Compound; Space group; Case; Method; Remark; Average electron effective mass [m_e]
cubic perovskite sodium tantalate; -; (001) biaxial strain, ε = +3%; DFT (LDA); -; 0.39
LaBi₂FeO₆; R3; under 5 GPa; DFT-PBEsol; doubtful; 3.48
Zn2GaAl3O8; Cm; +2.4% biaxial strain in the (100) plane; DFT-PBEsol; -; 0.28
W2SSe3; -; sheet; DFT-PBE; doubtful; 0.47
ordered Hf₀.₂₅Zr₀.₇₅O₂; Amm2; -3% (001) biaxial strain, out-of-plane dimension fixed; DFT-PBEsol; -; 0.84
Sc₂Y₃B₃N₈; Pm; -; DFT-PBEsol; -; 0.44
HfSiC₂; R3m; -; DFT-PBEsol; doubtful; 0.46
Mg₂ZrGeO₆; R3; -; LAK; -; 0.60
LiFeSnO₄; I4̄m2; -; DFT-PBE; doubtful; 6.63
silicon disulfide; -; free-standing 2D crystal; PBE+SOC; -; 0.28
In₂BAlN₄; I4̄; (001) biaxial strain, ε = -2%; DFT-PBEsol; -; 0.22
Cd₇S₃Se₂Te₂; Imm2; (010) biaxial strain, ε = -1%; PBE+D3(BJ); -; 0.07